When CF3 adsorbed on amorphous SiO2 with 4.1 OH per nm² (coverage 0.69 per nm², intact) is calculated with ωB97M-V//r²SCAN+rVV10 (remark: the same calculation in r2SCAN+rVV10 missed its lab check; one small patch, and a learned potential made the glass; the surface is metastable, as it has a lower form; at best metastable, as a reacted form is lower in r2SCAN+rVV10), the adsorption energy (negative if bound) is -0.34 eV.
We ran HSE06-D3//r²SCAN+rVV10 on ZnMe2 adsorbed on Si(100)-(2×1), with one Cl on each dimer atom (undissociated, 0.85 molecules/nm²) (remark: not checked against measurements; at best metastable, as a reacted form is lower in r2SCAN+rVV10) and found that its adsorption energy (negative if bound) is -0.32 eV.
When N$_2$O(ads) on a-Al$_2$O$_3$, OH site density 7.2 /nm² (undissociated, 0.90 molecules/nm²) is calculated with r²SCAN+rVV10 (remark: not checked against measurements; one small patch, and a learned potential made the glass; the surface is metastable, as it has a lower form), the adsorption energy (negative if bound) is -0.49 eV.
When SiH$_4$ on amorphous HfO$_2$ bearing 6.7 nm⁻² F (undissociated, 0.84 molecules/nm²) is calculated with r²SCAN+rVV10 (remark: not checked against measurements; one small patch, and a learned potential made the glass; the surface is metastable, as it has a lower form), the adsorption energy (negative if bound) is -0.48 eV.